{"compound": "pristine W(110)", "system": "reaction Et2S → C2H5S* + C2H5* (Et2S = diethyl sulfide), 1.13 nm² slab cell, gas phase at 10 Pa", "method": "transition-state theory on optB88-vdW//r2SCAN+rVV10", "remark": "r2SCAN+rVV10 missed its lab check on sticking probabilities; with estimated vibrations", "log10 of the net rate per site in s⁻¹, ignoring competing reactions (150 °C)": 3.3, "log10 of the net rate per site in s⁻¹, ignoring competing reactions (250 °C)": 4.3, "log10 of the net rate per site in s⁻¹, ignoring competing reactions (350 °C)": 4.3, "log10 of the net rate per site in s⁻¹, ignoring competing reactions (450 °C)": 4.3}
{"compound": "gas-phase dissociative electron attachment e⁻ + ZrF4(py) → ZrF3(py)⁻ (rearranged) + F", "system": "py: pyridine", "method": "B2GP-PLYP-D3(BJ)//ωB97X-D3(BJ)", "remark": "not checked against measurements", "thermochemical threshold energy at 0 K [eV]": 4.95}
{"compound": "amorphous Ga-Zn oxide (Ga:Zn = 5:1)", "system": "O atom (bonded to 2 Ga and 1 Zn; 2.80 Å from the defect) at interstitial H (charge +1; as a hydroxyl; nearest metals Ga at 2.5 Å, Ga at 2.5 Å, Zn at 2.6 Å, Zn at 2.9 Å and Ga at 3.1 Å)", "method": "HSE06 on r2SCAN geometries", "remark": "such values missed their lab check; a learned potential made the glass", "quadrupole coupling C_Q of ¹⁷O [MHz]": 5.53}
{"compound": "monoclinic HfO2(001) after amination, with bridge-bonded NH2 at 3.8 nm⁻² and bridge-bonded OH at 3.8 nm⁻²", "system": "C atom (in C2H3O2; bonded to 2 O and C) of reacted acetic acid (split into C2H3O2 (on Hf) and H (on N)), coverage 0.95 × 10¹⁴ cm⁻²", "method": "r2SCAN ΔSCF on r2SCAN+rVV10 geometries", "remark": "not checked against measurements; the surface is metastable, as it has a lower form; other products may be lower; less sure, as electrons probably drifted into a level that the hole pulls down", "core-level C 1s binding-energy shift (relative to C bonded to 2 O and C in gaseous AcOH) [eV]": -2.10, "final-state (screening) part of the C 1s shift (relative to C bonded to 2 O and C in gaseous AcOH) [eV]": -1.77}
{"compound": "gas-phase dissociative ionization e⁻ + Al(OiPr)3 → Al(OiPr)2⁺ (rearranged) + OiPr + 2 e⁻", "method": "PBE0-D3(BJ)//ωB97X-D3(BJ)", "remark": "not checked against measurements", "thermochemical threshold energy at 0 K [eV]": 11.25}
{"compound": "dissociative electron ionisation of isolated AlH3(C2H4) (products: AlH3, C2H4⁺, 2 e⁻)", "method": "r2SCAN-D4//ωB97X-D3(BJ)", "remark": "not checked against measurements", "thermochemical threshold energy at 0 K [eV]": 10.67}
{"compound": "bare Ru(0001) surface", "system": "adsorbed product of the step SiMe3* → SiMe2* + Me* (earlier: SiMe3(NMe2) dissociates at its bond to NMe2), coverage 0.99 × 10¹⁴ cm⁻²", "method": "r2SCAN on r2SCAN+rVV10 geometries", "remark": "the product may have lower forms", "work function with the adsorbate [eV]": 3.74}
{"compound": "amorphous InGaZnO_x (In/Ga/Zn molar ratio 5/1/6)", "system": "O atom (of a hydroxyl; neighbours Zn at 2.03 Å (which has 4 O), In at 2.25 Å (6 O), In at 2.33 Å (6 O); H at 0.971 Å; 0.97 Å from the defect) at interstitial H (charge +1; as a hydroxyl; nearest metals Zn at 2.4 Å, Zn at 2.6 Å, In at 2.7 Å, In at 2.9 Å and Zn at 3.0 Å)", "method": "r²SCAN", "remark": "not checked against measurements; a learned potential made the glass; without the cell's charged background, about 0.2 eV higher per unit of positive charge; with the core hole its sign may differ", "initial-state O 1s binding-energy shift (relative to its element's mean in the defect-free film) [eV]": 1.19, "initial-state O 1s binding-energy shift (relative to the same atom without the defect) [eV]": 1.89}
{"compound": "gaseous IF3", "system": "name: iodine trifluoride", "method": "ωB97M-V//ωB97X-D3(BJ)", "remark": "not checked against measurements", "vertical ionization energy [eV]": 11.28, "adiabatic ionization energy [eV]": 11.10, "vertical electron affinity [eV]": 1.34, "adiabatic electron affinity [eV]": 2.69, "anion vertical detachment energy [eV]": 4.05}
{"compound": "amorphous InGaZnO_x (In/Ga/Zn molar ratio 1/4/1)", "system": "Ga atom (bonded to 5 O at 1.84 to 2.00 Å), undefected host, quenched structure no. 2", "method": "r2SCAN with semicore states", "remark": "such values missed their lab check; a learned potential made the glass", "quadrupole coupling C_Q of ⁷¹Ga [MHz]": 16.5}
{"compound": "tetragonal (P42/nmc) ZrO2 with La on 6.25% of the cation sites and F on 3.12% of the anion sites", "system": "stress-free, one quasi-random Zr30La2O62F2 cell", "method": "LDA", "remark": "the same calculation in r2SCAN+rVV10 missed its lab check", "mean static permittivity (at fixed strain)": 38.5, "lowest principal static permittivity (at fixed strain)": 22.2, "middle principal static permittivity (at fixed strain)": 46.2, "highest principal static permittivity (at fixed strain)": 47.1}
{"compound": "bare Mo(110) surface", "system": "C atom (bonded to 2 H and C, and to 3 Mo of the surface) of intact adsorbed C2H4, coverage 0.89 × 10¹⁴ cm⁻²", "method": "r2SCAN on r2SCAN+rVV10 geometries", "remark": "at best metastable, as a reacted form is lower", "Bader charge of C (ground state) [e]": -0.52, "Bader charge of C (with the core hole, counting its charge) [e]": -1.23, "adsorbate's gain of Bader electrons with the core hole (which overstates the charge transfer)": 0.71}
{"compound": "vacuum-separated Hf0.5Zr0.5O2 (100) slab containing 6 cation layers and constructed from the monoclinic structure (space group P21/c)", "system": "cations ordered in alternating Hf and Zr planes, 2 H2O per surface, in-plane cell area 27 Å²", "method": "r2SCAN+rVV10", "remark": "not checked against measurements", "energy relative to the bulk monoclinic (P21/c) phase and free H2O at 0 K [meV per cation]": -27.0}
{"compound": "the reaction CH3N* → CH3* + N* on Al/Sc-terminated Al3Sc(111)", "method": "optB88-vdW//rev-vdW-DF2", "remark": "the same calculation in rev-vdW-DF2 missed its lab check", "activation barrier from the adsorbed reactant [eV]": 1.83}
{"compound": "gaseous Ni(dmap)2⁺", "system": "doublet, cation of: bis(1-dimethylamino-2-propoxo)nickel", "method": "ωB97X-D3(BJ)", "Ni-O distance (center to ligand) [Å]": 1.744, "Ni-N distance (center to ligand) [Å]": 1.938, "N-Ni-N angle [degrees]": 179, "smallest N-Ni-O angle [degrees]": 89, "largest N-Ni-O angle [degrees]": 91, "O-Ni-O angle [degrees]": 173}
{"compound": "an O vacancy holding one H in amorphous In-Ga-Zn oxide (In:Ga:Zn = 3:1:2)", "system": "Fermi level at the conduction band minimum, against ½O2 and ½H2", "method": "r²SCAN", "remark": "a learned potential made the glass; not checked against measurements; some of its traps are shallow in r2SCAN, and may ionise in a larger cell", "standard deviation over sites of the formation energy (charge -1) [eV]": 0.53}
{"compound": "pristine Rh(111) surface", "system": "reaction OH* → O* + H* (ligand's decomposition on a metal; following H2O → OH* + H), 0.99 nm² supercell", "method": "transition-state theory on rev-vdW-DF2//r2SCAN+rVV10", "remark": "its electronic state is in doubt; r2SCAN+rVV10's magnetism here may be an artefact", "log10 of the rate constant of crossing the barrier in s⁻¹ (100 °C)": 1.7, "log10 of the rate constant of crossing the barrier in s⁻¹ (200 °C)": 4.1, "log10 of the rate constant of crossing the barrier in s⁻¹ (300 °C)": 5.7, "log10 of the rate constant of crossing the barrier in s⁻¹ (400 °C)": 6.9}
{"compound": "wurtzite AlN with Lu on 41.7% of the cation sites", "system": "stress-free, one quasi-random Al28Lu20N48 cell, single domain", "method": "r²SCAN", "remark": "not checked against measurements", "elastic constant C11 [GPa]": 262, "elastic constant C12 [GPa]": 131, "elastic constant C13 [GPa]": 127, "elastic constant C33 [GPa]": 200, "elastic constant C44 [GPa]": 84}
{"compound": "amorphous In-Zn oxide (In:Zn = 1:5)", "system": "O atom (bonded to 1 In and 2 Zn; 1.63 Å from the defect) at interstitial H (charge -1; as a hydroxyl; nearest metals Zn at 2.4 Å, Zn at 2.5 Å, In at 2.6 Å, Zn at 2.7 Å and In at 2.9 Å)", "method": "r²SCAN", "remark": "such values missed their lab check; a learned potential made the glass; it may ionize in a larger cell; metals trap two of the electrons, and in HSE06 such forms are almost never as stable as charge +1", "quadrupole coupling C_Q of ¹⁷O [MHz]": 3.94, "field-gradient asymmetry η": 0.52}
{"compound": "single gas-phase pair of neutral N and Xe atoms", "system": "lowest state found, referenced to the free atoms", "method": "scalar-relativistic MP2", "remark": "not checked against measurements", "interaction energy (1.1 Å apart) [eV]": 46.83, "interaction energy (1.2 Å apart) [eV]": 29.30, "interaction energy (1.3 Å apart) [eV]": 18.39, "interaction energy (1.4 Å apart) [eV]": 11.70, "interaction energy (1.5 Å apart) [eV]": 7.642, "interaction energy (1.6 Å apart) [eV]": 5.206}
{"compound": "the reaction Mo((CH3)3CNH)((CH3)3CN)(NH2)* → Mo((CH3)3CNH2)((CH3)3CN)(NH)* on Mo/N-terminated β-Mo2N(001)", "method": "rev-vdW-DF2", "remark": "this method missed its lab check; the program warned about an electronic state", "activation barrier from the adsorbed reactant [eV]": 1.50}
{"compound": "reaction NH3* + Cl* → NH2* + HCl* on Al-terminated Al3Ta(110)", "method": "r2SCAN+rVV10//rev-vdW-DF2", "remark": "not checked against measurements", "reaction energy (each species adsorbed separately) [eV]": 1.07}
{"compound": "F at an interstitial site in low-density amorphous InGaZnO4, ρ = 5.53 g cm⁻³", "system": "fluoride site at q = -1, bond lengths F–Zn 2.02 Å and F–In 2.31 Å, E_F at the CBM, referenced to ½F2", "method": "HISS", "remark": "a learned potential made the glass; not checked against measurements; one site in one model", "formation energy (charge -1) [eV]": -4.70}
{"compound": "pristine RuAl (110) facet", "system": "O atom (in C5MoO5; bonded to C and Mo) of reacted Mo(CO)6 (split into C5MoO5 (on Al and Ru) and CO (on Al and Ru)), coverage 1.00 × 10¹⁴ cm⁻²", "method": "r2SCAN on r2SCAN+rVV10 geometries", "remark": "other products may be lower", "Bader charge of O (ground state) [e]": -1.16, "Bader charge of O (with the core hole, counting its charge) [e]": -0.75, "adsorbate's gain of Bader electrons with the core hole (which overstates the charge transfer)": 0.98}